DFT results

Within PET-OMAD-S (machine-learned potential), MoAs (space group I41md) (on the lattice of NbAs) is found to have a C44 of 62.52 GPa.